Within r²SCAN, SrSnO3 (Cmcm) (remark: without LO-TO splitting) is found to have a highest-frequency Γ mode without LO–TO splitting of 679 cm⁻¹. Within HSE, K2Cd2OSe2 (C2/m) (biaxially strained by -3% in the (010) plane) (remark: without LO-TO splitting) is found to have a highest-frequency Γ mode without LO–TO splitting of 612 cm⁻¹.